[DFT-PBEsol] TaNi2Si2 [No. 139]: lowest optical phonon frequency at Γ (imaginary shown as negative) = 135.7 1/cm
[DFT (r2SCAN)] SnGeSi10 [No. 156]: lattice constant a = 3.923 Å, cell parameter along the c axis = 19.25 Å, ρ = 3.055 g/cm3, mean NN distance = 2.372 Å
[MVS] Ba2CoOsO6 [No. 123], P4/mmm ordering, 67% unlike pairs: N(E) within ~0.4 eV of E_F = 0.397 states/eV per atom, spin polarization P close to the Fermi level = 11.98 %, largest local magnetic moment (spin contribution) = 3.023 μB
[DFT-PBEsol] CaMnPH [No. 186], using the CaCdPH cell parameters: mean NN distance = 2.141 Å, mean first-shell distance ⟨R⟩ for the Mn site = 1.784 Å
[PET-OMat-S (machine-learned potential)] BaIn2Te4 [No. 97]: E_form = -0.78 eV atom⁻¹
[r2SCAN+D3(BJ)-ATM] C7H5P [No. 7]: calculated direct band gap = 3.427 eV
[hybrid DFT (HSE06)] Ta7Mo [Pmmm] (remark: doubtful: it includes the strain energy of another functional's geometry): E_form = -0.06 eV atom⁻¹
[MACE-MPA-0 (machine-learned potential)] MnAl12 [No. 204], uniaxial strain ∥ [111]: -1.5%: atomic volume = 15.6 A^3/atom